When a magnesium–nitrogen defect pair (Mg_Hf–N_O) in monoclinic HfO2 (charge 0, spin 1/2, on the O site with 3 Hf at a mean 2.08 Å, about C1 symmetry, nucleus: Hf with 6 O at 2.04 to 2.27 Å and 1 N at 2.24 Å, 2.24 Å from the atom with the most spin) is calculated with HSE06 (remark: the isotropic part lacks core polarization), the hafnium-177 hyperfine interaction tensor eigenvalue closest to zero is -21.8 MHz, the ¹⁷⁷Hf HFC principal value A_ii (second largest in magnitude) is -22.3 MHz and the largest-magnitude principal value of the ¹⁷⁷Hf hyperfine tensor is -24.6 MHz.